DFT results

HSEsol run on orthorhombic PoS₁₅Sc₁₆Te₈ (Cmm2, #35) finished: V/N = 24.6 Å3/atom
r²SCAN+rVV10 run on BiSbO3 (Pnma) finished: V/N = 17.1 Å3/atom